Compound	Space group	Case	Theory	Remark	Result
gaseous GaMe3(NMe3)	-	name: trimethyl(trimethylamine)gallium	G0W0@ωB97X-D3(BJ)//ωB97X-D3(BJ)	not checked against measurements	binding energy of occupied level 14 (counted from the highest, with levels of like energy grouped) 24.0 eV; binding energy of occupied level 15 (counted from the highest, with levels of like energy grouped) 24.2 eV; binding energy of occupied level 16 (counted from the highest, with levels of like energy grouped) 29.6 eV
Cu on the Si site at the (111) twin boundary in MnP-type NiSi	-	solute at the Si site with the most free volume, 1 atom per 1.14 nm²	DFT (r2SCAN)	not checked against measurements	segregation energy from a substitutional site in bulk NiSi (negative if bound) 0.20 eV
TaC	Fm3̄m, cubic	free-standing [100] NW (diameter 0.44 nm), 6-atom Ta₃C₃ repeat unit, axial transport at 300 K	PBEsol on rescaled r2SCAN geometries	not checked against measurements; very sensitive to the Fermi level	ballistic conductance 1.18 G₀; ballistic conductance per cross-sectional area 0.618 ×10¹⁵ S/m²; ratio to the bulk's ballistic conductance per area 0.650; ratio to the bulk's conductivity (at the same constant relaxation time) 0.512
gaseous La(NHMe)3	-	name: tris(methylamido)lanthanum	ωB97M-V without VV10//ωB97X-D3(BJ)	-	dipole moment 0.01 D